Within r2SCAN on HSE06 geometries, Co_i in diamond cubic elemental silicon in Fd-3m (charge +1, spin 1, about Td symmetry, nucleus: Si with 4 Si at 2.35 to 2.36 Å, 4.52 Å from the atom with the most spin, mean of 12 alike) (remark: the isotropic part lacks core polarization) is found to have an isotropic hyperfine constant a(²⁹Si) of -4.10 MHz and an anisotropic HF interaction constant b for ²⁹Si (defined by A∥ = a + 2b) of -0.70 MHz.